First-principles data

According to r2SCAN+rVV10, the reaction OH* + iPrOH → OiPr* + H2O (iPrOH = isopropanol) on methylated amorphous SiO2 (a model of SiOCH), with 2.8 Si-CH3 and 1.4 OH per nm² (1.45 nm² cell) (remark: this method missed its lab check on barriers; one patch of a glass that a learned potential made; the slab may have a lower form) has a surface reaction barrier starting from the adsorbed state of 1.34 eV and an energy of the transition state with respect to the separated reactants of 0.49 eV.

At the ωB97M-V//r2SCAN+rVV10 level, the reaction H* + H* → H2(g) (recombinative desorption) at neighbouring atoms of two dimers in one row (Si-H and Si-H) on H-covered Si(001)-2×1 (2.36 nm² cell) (remark: r2SCAN+rVV10 missed its lab check on barriers) shows an activation energy of 2.84 eV, a reverse activation barrier measured from the adsorbed final state of 0.18 eV and an effective energy barrier including the desorption step (largest climb from any state to any later state) of 2.84 eV.